PBE predicts that face-centered cubic Rh has an electronic density of states near the Fermi level (within about 0.2 eV) of 1.371 states/eV per atom, a ⟨v_F⟩ of 5.839 10⁵ m/s, a G_VRH of 153.8 GPa, an aggregate Young's modulus Y (VRH) of 385.1 GPa, an elastic stiffness c11 of 413.0 GPa and an elastic stiffness c12 of 181.8 GPa. Experimentally, it has a shear modulus of 147 GPa (fcc), a Young's modulus of 386 GPa (fcc), a C11 of 413 GPa (single crystal) and a C12 of 194 GPa (fcc, 300 K).
PBE+rVV10L predicts that Mn3Ge (Pm-3m, no. 221) has a computed bandgap energy of 0.00 eV. In experiments on Mn3Ge (phase not stated), the band gap is 0 eV (a metal, no gap).